Calculated properties

Task: estimate the r2SCAN result for silver diffusion via vacancies in rhodium silicide RhSi (Pnma, orthorhombic) (replacing silicon, paired with a silicon vacancy, b the shortest and c the longest axis) (remark: this method missed its lab check).
Answer: activation energy of diffusion at a fixed vacancy concentration 0.37 eV